Computed values

| formula | space group | system | theory | result |
|---|---|---|---|---|
| TaNi7 | Fm-3m, cubic | uniaxial strain ∥ [110]: -1.5% | EAM (force field) | elastic strain energy 2.132 meV atom⁻¹; stress along the uniaxial loading direction (positive for tension) -4.070 GPa |
| ferruccite (NaBF4) | Cmcm | +1.2% uniaxial strain along [001] | GGA-PBEsol | elastic strain energy 0.048 meV atom⁻¹; stress along the uniaxial loading direction (positive for tension) 0.675 GPa |
| Mn2NiIn3 | P4/mmm, tetragonal | +3% (110) biaxial strain | SevenNet-0 (machine-learned potential) | elastic strain energy 8.884 meV atom⁻¹; average in-plane stress (tensile positive) 2.580 GPa |
| CdHg3Te4 | I-42m | +1% biaxial strain in the (100) plane | r2SCAN+rVV10 | elastic strain energy 0.709 meV atom⁻¹; average in-plane stress (tensile positive) 0.336 GPa |
| CrMn2Co | Fm-3m, cubic | +1.6% (110) biaxial strain | MEAM (force field) | elastic strain energy 5.039 meV atom⁻¹; average in-plane stress (tensile positive) 4.125 GPa |
| ordered Ga0.875Al0.125Te0.125Se0.875 | P3m1, trigonal | uniaxial strain ∥ [1-100]: +1% | rev-vdW-DF2 | elastic strain energy 0.576 meV atom⁻¹; stress along the uniaxial loading direction (positive for tension) 0.787 GPa |
| ordered Sc0.2In0.6Al0.2N | Imm2, orthorhombic | +1% (001) biaxial strain | MACE-MPA-0 (machine-learned potential) | elastic strain energy 1.113 meV atom⁻¹; average in-plane stress (tensile positive) 1.196 GPa |
| TaCo2 | Fd-3m | +0.75% biaxial strain in the (001) plane | PET-OMat-S (machine-learned potential) | elastic strain energy 1.579 meV atom⁻¹; average in-plane stress (tensile positive) 2.624 GPa |
| K2SiAsP | Ima2 | -2.4% uniaxial strain along [001], other dimensions held | r²SCAN | elastic strain energy 2.235 meV atom⁻¹; stress along the uniaxial loading direction (positive for tension) -1.049 GPa |
| cubic AlAs | - | -3% (001) biaxial strain | AM05 | elastic strain energy 15.03 meV atom⁻¹; average in-plane stress (tensile positive) -3.581 GPa |
| Ga2InPAs2 | P3m1, trigonal | -3% (0001) biaxial strain | GGA-PBEsol | elastic strain energy 21.01 meV atom⁻¹; average in-plane stress (tensile positive) -4.891 GPa |
| CdGa4Sb4S | R3m, rhombohedral | uniaxial strain ∥ [11-20]: +2.4% | MACE-MPA-0 (machine-learned potential) | elastic strain energy 3.086 meV atom⁻¹; stress along the uniaxial loading direction (positive for tension) 1.405 GPa |